| Crystal | Space group | System | Method | Remark | Electron spin polarization in an energy window around EF [%] |
|---|---|---|---|---|---|
| corundum V₂O₃(0001) slab | - | 4.7 Å slab | LDA | doubtful | 37.87 |
| FePd(112̄0) slab | R3̄m | 9.5 Å slab | revPBE | doubtful | -59.49 |